Within TASK, Ruddlesden-Popper SrLa$_{2}$Al$_{2}$O$_{7}$ is found to have a calculated direct–fundamental bandgap difference (TASK) of 0.29 eV. Within TASK, BaY2PdO5 (P4/mbm) is found to have a calculated direct–fundamental bandgap difference (TASK) of 0.08 eV.